Q: What does r²SCAN+SOC give for MnP-type ZrTe (Pnma, no. 62) (r2SCAN structure, axes b < c < a)?
A: The G/A (ballistic) across (001) is 0.143 ×10¹⁵ S/m², the G/A (ballistic) across (100) is 0.176 ×10¹⁵ S/m², the G/A (ballistic) across (010) is 0.199 ×10¹⁵ S/m², the G/A (ballistic) across (110) is 0.199 ×10¹⁵ S/m², the G/A (ballistic) across (101) is 0.157 ×10¹⁵ S/m² and the G/A (ballistic) across (011) is 0.189 ×10¹⁵ S/m².

Task: estimate the RPBE result for NH2 on θ = 0.25 ML O (hcp hollows, 2×2) on Ru(0001) (coverage 0.99 per nm², intact).
Answer: min. d(N–Ru), adsorbate N to surface Ru 2.10 Å

Task: estimate the r²SCAN result for a F_i center in TaSi2 (P6_222, no. 180) (most stable site, F next to 1 Si and 2 Ta).
Answer: F LVM energy (lowest of 3 modes, fixed host) 34 meV, second-lowest of the three local vibrational mode energies of F (host atoms fixed) 58 meV and ħω_max of the three F modes (fixed host) 63 meV

Q: What does CCSD(T)//ωB97X-D3(BJ) give for the unimolecular decomposition of WCl2(g) to WCl(g) and Cl(g) (remark: not checked against measurements; a ground state's spin is unsure)?
A: The bond dissociation energy at 0 K is 4.48 eV.

Q: What does r²SCAN-D4//ωB97X-D3(BJ) give for electron-impact cracking of SiClBrI2 gas to SiClI2⁺ + Br + 2e⁻ (remark: not checked against measurements)?
A: The thermochemical threshold at 0 K is 11.06 eV.

Task: estimate the r²SCAN on HSE06 geometries result for the Sn_Hf–H_i center in m-HfO2 (charge 0, spin 1/2, about C1 symmetry) (remark: this charge is never the stable one).
Answer: total spin population on the H atoms 0.00 electrons, total spin population on the Hf atoms 0.09 electrons, total spin population on the O atoms 0.51 electrons and total spin population on the Sn atoms 0.40 electrons

Q: What does HSE06 give for a near-interface O vacancy with 2 N substituting for 2 adjacent O in model 2 of a-SiO2 on a-InGaZnO4 (3.2 Å into the amorphous InGaZnO4 from interface 1) (remark: one site in one model; the glass itself may hold the carrier; a nearby site is lower; a lower state of another sort isn't counted; the defect moves or rebonds away from this site; includes a wider rearrangement of the stack; an unsure charge correction; this method missed its lab check)?
A: The (+4/0) charge transition level above the a-InGaZnO4 VBM is 2.31 eV.

Task: estimate the r²SCAN+rVV10 result for the reaction As (second layer) + Ge (top layer) → As (top layer) + Ge (second layer) (direct exchange between the top two layers; the two bonded atoms swap places directly, with no adatom or vacancy to help) on clean Ge(001)-2×1 (2.56 nm² cell) (remark: not checked against measurements).
Answer: E_act 1.29 eV and activation energy of the reverse reaction 1.81 eV